Calculations on MnCo5 (P4/mmm) with r2SCAN+SOC yield a Mn orbital moment for magnetization along the c axis of 0.013 μ_B and a m$_{orb}$(Mn) for M ∥ a of 0.017 μ_B.

Calculations on electrons in Sr2BN2F (Pnma) with HSE06+SOC yield a peak τ-scaled power factor σS²/τ at 900 K of 26 ×10¹⁰ W/(m K² s).

With r2SCAN meta-GGA, we obtain for HfCoPt$_2$ (I4/mmm) a zz component of the Hf electric-field-gradient tensor in its principal axis system of -8.80 ×10²¹ V/m², a magnitude of the Hf quadrupole coupling constant of 717 MHz and a highest-frequency Hf NQR line of 154 MHz.

With HSE06 with a spin-orbit shift, we obtain for monolayer GeBi$_2$Te$_4$ stacked on monolayer BiTeCl (remark: unreliable, as it has next to no gap) a calculated bandgap of BiTeCl of 1.337 eV and a calculated bandgap of GeBi$_2$Te$_4$ of 0.532 eV.

Calculations on R$\bar{3}$m Bi$_2$Te$_3$(0001)/Fd$\bar{3}$m Si(111) with r2SCAN+rVV10 yield an interfacial work of separation of 0.93 J/m^2 and an interfacial dipole shift of 0.29 eV.

With HSE06+SOC, we obtain for electrons in MoCr2Si6 (C222) a peak τ-scaled power factor σS²/τ at 300 K of 9.6 ×10¹⁰ W/(m K² s), a peak τ-scaled power factor σS²/τ at 600 K of 29 ×10¹⁰ W/(m K² s) and a peak τ-scaled power factor σS²/τ at 900 K of 46 ×10¹⁰ W/(m K² s).

Calculations on electrons in La5B4N9 (Pbcm) with HSE06 hybrid DFT yield a S (600 K, doping 1e+18 cm⁻³) of -648 μV/K, a S (600 K, doping 1e+19 cm⁻³) of -450 μV/K, a S (600 K, doping 1e+20 cm⁻³) of -257 μV/K and a S (600 K, doping 1e+21 cm⁻³) of -87 μV/K.

Calculations on a tantalum vacancy defect in TaPtGa (F$\bar{4}$3m) with HSE06 hybrid DFT yield an E(+/0) - E$_{VBM}$ of 0.64 eV, an E$_{CBM}$ - E(+/0) of 0.99 eV, an E(0/-) - E$_{VBM}$ of 0.74 eV, an E$_{CBM}$ - E(0/-) of 0.89 eV, an E(-/2-) - E$_{VBM}$ of 0.83 eV and an E$_{CBM}$ - E(-/2-) of 0.80 eV.

Calculations on TlCaFe$_2$Br$_8$ (P1) with r2SCAN+U+rVV10 yield a magnetic moment of 0.00 μ_B/atom.

With r2SCAN meta-GGA, we obtain for ScCoIr2B2 (Cmmm) a zz component of the Ir electric-field-gradient tensor in its principal axis system of 18.2 ×10²¹ V/m², an EFG asymmetry parameter η at the Ir site of 0.71, a magnitude of the Ir quadrupole coupling constant of 358 MHz and a highest-frequency Ir NQR line of 194 MHz.

With r2SCAN+SOC, we obtain for VFeRuIr (Pmmm) a magneto-crystalline anisotropy energy density K$_{MCA}$ of 2.13 MJ/m³ and a magnetocrystalline anisotropy energy of 0.70 meV per magnetic atom.

Calculations on interstitial hydrogen in CuAuIn$_2$S$_4$ (Fmm2) with HSE06 hybrid DFT (remark: further charges may be stable) yield an E(+/-) - E$_{VBM}$ of 1.64 eV and an E$_{CBM}$ - E(+/-) of 0.11 eV.

With r2SCAN+SOC, we obtain for Cu2MnSnTe2S2 (C2) an orbital moment of Mn with magnetisation in the [0.52 0 1] direction of 0.021 μ_B and an orbital magnetic moment of manganese with spins along the b axis of 0.012 μ_B.

With r2SCAN with HSE06 band edges, we obtain for Mn on Zn's site in wurtzite ZnO (P63mc) (remark: this method failed its lab check on such levels) an E(3+/2+) - E$_{VBM}$ of 0.28 eV, an E(2+/+) - E$_{VBM}$ of 0.73 eV, an E$_{CBM}$ - E(2+/+) of 1.80 eV, an E(+/0) - E$_{VBM}$ of 1.47 eV and an E$_{CBM}$ - E(+/0) of 1.06 eV.

With r2SCAN+SOC, we obtain for Ni$_6$RuPt (P4/mmm) a Ru orbital moment for magnetization along the c axis of 0.064 μ_B and a m$_{orb}$(Ru) for M ∥ a of 0.064 μ_B.

With r2SCAN+SOC, we obtain for hole carriers in Sr$_6$Y$_2$Al$_4$O$_{15}$ (C2) (remark: The holes are so heavy that they may hop rather than move in bands, which the calculation assumes) a peak τ-scaled power factor σS²/τ at 300 K of 4.6 ×10¹⁰ W/(m K² s), a peak τ-scaled power factor σS²/τ at 600 K of 5.7 ×10¹⁰ W/(m K² s) and a peak τ-scaled power factor σS²/τ at 900 K of 6.0 ×10¹⁰ W/(m K² s).

Calculations on a tungsten antisite on the scandium site in Sc$_6$WO$_{12}$ (R$\bar{3}$) with r2SCAN with HSE06 band edges yield a photoluminescence linewidth at 300 K for recombination of a valence-band hole with the defect in charge state +2 of 0.66 eV.

With r2SCAN+rVV10, we obtain for BaSrAu (P3m1) a zz component of the Au electric-field-gradient tensor in its principal axis system of 2.17 ×10²¹ V/m², an EFG asymmetry parameter η at the Au site of 0.00, a magnitude of the Au quadrupole coupling constant of 28.6 MHz and a highest-frequency Au NQR line of 14.3 MHz.

With r2SCAN+SOC, we obtain for GdTlPo$_2$ (R$\bar{3}$m) a magneto-crystalline anisotropy energy density K$_{MCA}$ of 0.18 MJ/m³ and a magnetocrystalline anisotropy energy of 0.17 meV per magnetic atom.

Calculations on the 197Au Mössbauer spectrum of HgAuAsS3 (Cc) with r2SCAN+rVV10 yield a quadrupolar splitting for Au of -4.35 mm/s, a zz component of the Au electric-field-gradient tensor in its principal axis system of -39.7 ×10²¹ V/m² and an EFG asymmetry parameter η at the Au site of 0.45.

With r2SCAN+U, we obtain for EuYbH$_2$I$_2$ (P4mm) a Curie-Weiss temperature θ$_{CW}$ of -0.43 K.

Calculations on amorphous Al0.9Ta0.1O1.6 on InAs with r2SCAN meta-GGA (remark: a learned potential made the glass; this method failed its lab check) yield a volumetric mass density of the gate dielectric of 3.754 g/cc and an ion-clamped dielectric constant of the insulator of 2.881.

Calculations on a copper vacancy defect in CuCdGaS$_3$ (Cm) with HSE06 hybrid DFT (remark: further charges may be stable) yield an E(0/-) - E$_{VBM}$ of 0.07 eV and an E$_{CBM}$ - E(0/-) of 1.35 eV.

With r2SCAN meta-GGA, we obtain for ordered In$_{1.5}$Ga$_{0.5}$O$_3$ (Ia$\bar{3}$) (600 K) a lattice contribution to the thermal conductivity of 4.1 W/(m·K), an isotopically pure κ$_{ph}$ of 4.1 W/(m·K), a lattice thermal conductivity at a grain size of 100 nm of 3.2 W/(m·K), a lattice contribution to the thermal diffusivity of 1.3 mm²/s, an isochoric volumetric heat capacity of 3.16 MJ/(m³ K) and a mode-heat-capacity-weighted average anharmonic linewidth as a percentage of frequency of 5.2.

Calculations on conduction electrons in Ta$_2$PdS$_6$ (C2/m) with r2SCAN+SOC (remark: The undoped crystal's own electrons and holes change the coefficient by 10 μV/K or more up to 10²⁰ per cm³ at 300 K, up to 10²⁰ at 600 K and up to 10²¹ at 900 K, and the second set's often at heavier doping and lower temperature too. Those values hang on the overlap, and on giving electrons and holes the same relaxation time. r2SCAN can close a real gap. HSE06 gives these bands a gap of 0.32 eV) yield a S (900 K, doping 1e+18 cm⁻³) of -7 μV/K.

Calculations on Fd$\bar{3}$m C(110) on top of P$\bar{6}$m2 InSe(0001) with r2SCAN+rVV10 with HSE06 band edges yield a valence-band offset (C minus InSe) of -0.92 eV and a conduction-band offset (C minus InSe) of 3.28 eV.

With r2SCAN+rVV10, we obtain for the 197Au Mössbauer spectrum of RbMgAuSe2 (Cmme) a quadrupolar splitting for Au of -5.26 mm/s, a zz component of the Au electric-field-gradient tensor in its principal axis system of -47.4 ×10²¹ V/m² and an EFG asymmetry parameter η at the Au site of 0.53.

With r2SCAN+SOC, we obtain for conduction electrons in CaAl$_4$Si$_2$O$_{10}$(OH)$_2$ (Cc) a S (900 K, doping 1e+18 cm⁻³) of -530 μV/K, a S (900 K, doping 1e+19 cm⁻³) of -333 μV/K and a S (900 K, doping 1e+20 cm⁻³) of -151 μV/K.

Calculations on Y2ZrIr2In3 (Amm2) with r2SCAN meta-GGA yield a zz component of the Ir electric-field-gradient tensor in its principal axis system of 27.2 ×10²¹ V/m², an EFG asymmetry parameter η at the Ir site of 0.62, a magnitude of the Ir quadrupole coupling constant of 536 MHz and a highest-frequency Ir NQR line of 285 MHz.

With r2SCAN meta-GGA, we obtain for the 197Au nuclear gamma resonance (NGR) spectrum of RhCu$_6$Au$_2$ (P6/mmm) a quadrupolar splitting for Au of -2.22 mm/s, a zz component of the Au electric-field-gradient tensor in its principal axis system of -21.0 ×10²¹ V/m² and an EFG asymmetry parameter η at the Au site of 0.00.

Calculations on Tl$_2$HgIn$_2$Cl$_6$ (P$\bar{1}$) with r2SCAN+rVV10 yield an EFG asymmetry parameter η at the Tl site of 0.54, a zz component of the Hg electric-field-gradient tensor in its principal axis system of -5.21 ×10²¹ V/m², an EFG asymmetry parameter η at the Hg site of 0.71, a magnitude of the Hg quadrupole coupling constant of 48.7 MHz and a highest-frequency Hg NQR line of 26.3 MHz.

With r2SCAN meta-GGA, we obtain for CaAu$_2$(SO$_4$)$_4$ (C2/m) a root-mean-square displacement of calcium atoms along a at 298 K of 0.110 Å, a u$_{rms}$(Ca) along b at 298 K of 0.105 Å, a r.m.s. amplitude of thermal vibration of Ca along the c-axis at T = 298 K of 0.110 Å, a root-mean-square displacement of gold atoms along a at 298 K of 0.104 Å, a u$_{rms}$(Au) along b at 298 K of 0.084 Å and a r.m.s. amplitude of thermal vibration of Au along the c-axis at T = 298 K of 0.105 Å.